Simulation summary

Crystal	Case	Functional	Remark	Oxygen-17 quadrupolar coupling C_Q [MHz]
amorphous InGaZnO4	O atom (bonded to 1 In, 1 Ga and 1 Zn; 1.66 Å from the defect) at interstitial H (charge -1; as a hydroxyl; nearest metals Zn at 2.3 Å, Ga at 2.5 Å, Zn at 2.8 Å, Ga at 2.9 Å and Ga at 3.2 Å)	HSE06 on r2SCAN geometries	such values missed their lab check; a learned potential made the glass; it may ionize in a larger cell; metals trap two of the electrons, and in HSE06 such forms are almost never as stable as charge +1; includes a lasting rearrangement of the glass	3.28
amorphous InGaO_x (In/Ga = 1/1)	O atom (bonded to 2 In and 1 Ga at 1.86 to 2.11 Å), pristine, quenched model 3	HSE06 on r2SCAN geometries	such values missed their lab check; a learned potential made the glass	5.86